Computed values

With PBEsol, we obtain for tetragonal ScTi2Cr3 intermetallic in P4/mmm (+1.2% biaxial strain in the (001) plane) (remark: doubtful) a net spin moment of 0.00 μB/atom.

With r2SCAN, we obtain for tetragonal MgCoSn intermetallic in P4/nmm (remark: doubtful) an elastic modulus C44 of 13.43 GPa and a Poisson's ratio νH in the Hill approximation of 0.320.

With GAM, we obtain for Ag2CrS2F in P-3m1 (spins up-up-down-down) a maximum site-projected spin moment of 3.219 μ_B and an E − E(FM start) of 87.06 meV per Cr atom.

Calculations on orthorhombic MnPt2Al intermetallic in Cmmm (+1% biaxial strain in the (010) plane) with rVV10 (remark: not the ground state) yield a mean in-plane stress (negative in compression) of 1.728 GPa.

With PET-MAD-S 1.6 (machine-learned potential), we obtain for tetragonal Hf2RuPdBi2 intermetallic in I-42d (remark: without LO-TO splitting) a highest Γ-point phonon frequency of 196 cm^-1.

With GFN1-xTB (tight binding), we obtain for Ga2Al2NP3 in Cm (-1% biaxial strain in the (100) plane) a volume of 19.2 Å^3/atom.

With PBEsol, we obtain for cubic TaCo4Au intermetallic in F-43m (spins alternating (001) planes) a DOS within ~0.2 eV of EF of 1.862 states/eV per atom, a maximum site-projected spin moment of 0.000 μ_B and a total energy with respect to the ferromagnetically initialised solution of 29.23 meV per Co atom.

With r2SCAN, we obtain for rhombohedral Hf2Re3Fe intermetallic in R-3m a heat of formation of -0.41 eV/atom.